First-principles data

Compound; Space group; Case; Theory; Ionization potential [eV]
triclinic In2SiS3 (010); P-1; terminated by In over InS2, from the bulk band edges; r2SCAN+rVV10; 4.8